Task: estimate the HISS result for a N3≡Si• dangling bond near the Si₃N₄/GaN(11̄00) interface (5.0 Å into the a-Si₃N₄ from interface 2) (remark: one site in one model; shallow levels aren't counted).
Answer: stable charge state q at EF = EV (GaN) 1 e and equilibrium charge state with EF at the conduction band edge of GaN -1 e

Task: estimate the DFT-HSE06 result for an O vacancy near the interface of SiO2 on GaN(1-100) (1.5 Å into the amorphous SiO2 from interface 1, at a site bonded to 2 Si) (remark: one site in one model; shallow levels aren't counted; the defect moves or rebonds away from this site).
Answer: stable charge state q at EF = EV (GaN) 2 e and equilibrium charge state with EF at the conduction band edge of GaN 0.00 e

Q: What does HISS give for V_Ga close to the coherent Al₀.₂₅Ga₀.₇₅N/GaN(0001) heterointerface, Al₀.₂₅Ga₀.₇₅N strained to GaN (in Al₀.₂₅Ga₀.₇₅N, 4.2 Å from interface 1 (GaN (0001), Ga face, against Al₀.₂₅Ga₀.₇₅N), 4 N first neighbours) (remark: one site in one model; shallow levels aren't counted; the defect moves or rebonds away from this site; a broken-symmetry spin state)?
A: The stable charge state q at EF = EV (GaN) is 4 e and the equilibrium charge state with EF at the conduction band edge of GaN is -3 e.